DFT results

We ran EAM (force field) on Pd₂Ta₅ (I4/mmm) and found that its bulk modulus B is 178 GPa.